Calculated properties

[DFT-PBEsol] HfSnS₃ [No. 62]: computed direct band gap = 0.815 eV
[PET-OMat-S (machine-learned potential)] Cr₃InO₄Cl₄, two-dimensional (2D) nanosheet, in-plane εxx = εyy = +0.75%: strain energy per atom = 1.152 meV/atom, avg. in-plane σ2D (tension > 0) = 1.090 N/m
[DFT-PBE] VHfO₄ [No. 119]: total magnetic moment per atom = 0.17 μB/atom
[DFT-PBEsol] AlGaInN₃ [No. 156]: stiffness matrix element C33 = 364.0 GPa, stiffness matrix element C44 = 67.11 GPa
[DFT-PBEsol] Bi₂Te₃, two-dimensional (2D) nanosheet, in-plane εxx = εyy = +1%: ionisation energy = 5.46 eV
[DFT-PBE] ordered Ge₀.₇₅Sn₀.₂₅ [No. 115]: electronic density of states near the Fermi level (within about 0.2 eV) = 0.067 states/eV per atom, Hill-averaged shear modulus GH = 33.84 GPa, Young's modulus (Voigt–Reuss–Hill average) = 83.14 GPa, stiffness matrix element C11 = 99.47 GPa, stiffness matrix element C12 = 19.11 GPa, stiffness matrix element C13 = 34.30 GPa
[PBE0@PBE] wurtzite MgO [No. 186], uniaxial strain ε = -2.4% along [11̄00]: computed bandgap energy = 5.91 eV; vs expt.: unstrained MgO (rock-salt, Fm-3m): band gap = 8.0 eV (approximate value)
[DFT-PBE] PbFCl-type ZrOS, (001) plane strained biaxially by +1.5%, remaining dimensions unchanged: lowest Γ-point phonon frequency excluding acoustic modes (imaginary reported as negative) = 152.9 cm⁻¹
[rev-vdW-DF2] MnCl2 [C2/m], +2.4% biaxial strain in the (001) plane: maximum local spin moment = 4.418 μB, strain energy per atom = 5.184 meV/atom, mean biaxial stress (tension positive) = 1.687 GPa
[DFT-PBEsol] ordered Ga₀.₅Al₀.₅P₀.₅Sb₀.₅ [No. 25] (remark: without LO-TO splitting): highest Γ-point phonon frequency = 396 cm⁻¹
[rSCAN] CdMgCl4, sheet: ionisation energy = 8.42 eV
[PBE+D3(BJ)] ordered AlSe₀.₅S₀.₅ [No. 187], biaxially strained by -1.2% in the (0001) plane: computed bandgap energy = 1.36 eV